Computed values

compound  space group  system  method  remark  result
GaSb (F-43m) with Sn on 6.25% of the Ga sites (1.1×10²¹ cm⁻³)  -  periodic array of neutral dopants, at the undoped r2SCAN+rVV10 lattice, no spin-orbit coupling  r²SCAN  not checked against measurements  calculated undoped band-gap energy E_g0 0.505 eV
aqueous Ti(OH)3-OTi(OH)3 + F⁻ reaction (Ti–O cleavage, TiO2 cluster model)  -  2 further explicit waters, etchant at 1 mol/L, a path on which the metal first binds the new group  ωB97M-V/SMD//B3LYP-D4  this method missed its lab check; includes the metal's uptake of water; the metal may hold too few waters; forms with a further bridge, which can be much lower, were left out  electronic energy change on forming the reactant complex from the isolated reactants -83.2 kJ mol⁻¹; electronic energy of TS1 (Ti–F bond formation) relative to the isolated reactants -68.9 kJ mol⁻¹; electronic energy of the pre-cleavage intermediate bearing a new non-water ligand on the metal, referenced to the free reactants -113.8 kJ mol⁻¹; ΔE_elec of the Ti–O bond-breaking transition state TS2 vs. separated reactants -66.0 kJ mol⁻¹; electronic energy change from the isolated reactants to the product complex -73.7 kJ mol⁻¹
α-cristobalite SiO2(101) slab bearing 4.9 single silanols (≡Si-OH) per square nanometer of surface  -  band of the antisymmetric Sn-O stretch of OH bonded to Sn (one mode per cell) at the reacting site before the step Sn-O-H* + HfCl4 → Sn-O-HfCl3* + HCl (earlier: SnCl4 binds at O-H and loses Cl as HCl, then H2O replaces the grafted group's Cl with OH, releasing HCl (three times)), 1.6 nm² cell  GGA-PBEsol  not checked against measurements; rough, from few k-points  infrared intensity per cell, sum of the two in-plane polarizations 200 km/mol
alpha-quartz GeO2  -  (Si_Ge + Y_Ge) complex, charge -1, C1 symmetry, local vibrational mode: the highest of 7, mainly a stretch of O-Si  HSE06 at r²SCAN's lattice  its lab check passed, but had no case like this; the structure may be metastable in r2SCAN  harmonic frequency ω 1073 cm⁻¹
AlNi  Pm-3m, cubic  Cd_Ni  optB86b-vdW on r²SCAN geometries  not checked against measurements  Cd impurity formation energy, referenced to bulk Cd and bulk Ni 2.65 eV
(CH3)2NNH2 adsorbed on Ru(0001) with an F precoverage of 11.8 nm⁻²  -  1.02 nm² cell  RPBE//rev-vdW-DF2  the same calculation in rev-vdW-DF2 missed its lab check on clean surfaces  adsorption energy (negative values indicate binding) -1.02 eV; change in adsorption energy relative to the clean surface (positive = weaker binding) -0.53 eV
Zn2SnO4 (P4122) doped to 1.5×10²¹ cm⁻³ with In on the Zn sublattice (6.25% of sites)  -  periodic array of neutral dopants, site beside 6 O, at the undoped r2SCAN lattice, site symmetry 2, no spin-orbit coupling  TASK on r²SCAN geometries  not checked against measurements; another form is close in energy, and other methods may prefer it  impurity scattering potential for electrons (rms matrix element times cell volume) at q = 0.81 Å⁻¹ and 1.69 eV from the conduction band edge 41 eV Å³
FeF3(01-12) at its fivefold site  -  reaction Fe(acac)2* + F* + Hacac(g) → Fe(acac)3* + HF(g) at a top Fe atom (originally bonded to 5 F), 1.33 nm² cell  r²SCAN+rVV10  not checked against measurements; a state may be metastable; crowded by its periodic images  reaction energy of the ligand uptake step 0.96 eV